Simulation summary

compound & space group & case & functional & remark & result & expt. \\
\hline
Pd$_5$Au$_2$Ag & Pbam & copper replacing silver, 1-in-4 replacement & PBEsol & - & density of states within about 0.4 eV of the Fermi level 1.122 states/eV per atom & - \\
Sc$_5$CO$_5$ & C2/m & - & r2SCAN & - & formation energy -3.1 eV/atom & - \\
HfZrSn & P4/nmm & - & PET-MAD-S 1.6 (machine-learned potential) & - & formation energy -0.5 eV/atom & - \\
HfAu$_2$Al(10-10) surface & P6$_3$/mmc & thickness t = 7.6 Å & HISS & doubtful: it includes the strain energy of another functional's geometry & surface energy 1.9 J/m2 & - \\
La$_4$Bi$_3$Te & I4/mmm & - & mBEEF & doubtful: it includes the strain energy of another functional's geometry & formation energy -1.4 eV/atom & - \\
ordered Sr$_2$CuO$_2$Br$_{0.5}$Cl$_{0.5}$I & Amm2 & - & r2SCAN & - & density 5.000 g/cm³; mean distance to the nearest neighbour 2.504 Å; lattice constant a 5.654 Å; lattice constant b 5.654 Å; lattice constant c 18.92 Å; mean distance from Cl to its 5 nearest neighbours 3.011 Å & - \\
BaMgCdPAs & Cmc2$_1$ & - & r2SCAN & - & bulk modulus 51 GPa & - \\
PtAu8Ag6 & R-3 & (0001) surface, 11.6 Å film & PBEsol & - & density of states within about 0.2 eV of the Fermi level 0.340 states/eV per atom & - \\
KNa$_2$CrO$_4$(100) surface & I-42m & thickness t = 11.5 Å & HISS & - & largest spin moment on one atom 0.855 μB & - \\
Sc$_4$Rh$_2$CuZn & R-3m & - & r²SCAN+rVV10 & - & density of states within about 0.2 eV of the Fermi level 0.614 states/eV per atom & - \\
LaBrI2 & - & S substituting for Br in a sheet, 1 in 8 & HISS & doubtful & theoretical widest gap near the Fermi level 2.006 eV & - \\
magnesium orthogermanate (Mg$_2$GeO$_4$) & Imma & - & HISS & - & theoretical widest gap near the Fermi level 6.191 eV; theoretical gap between filled and empty levels 6.191 eV & Mg2GeO4 (spinel, Fd-3m): optical gap 5.1 eV (film, spectroscopic ellipsometry) \\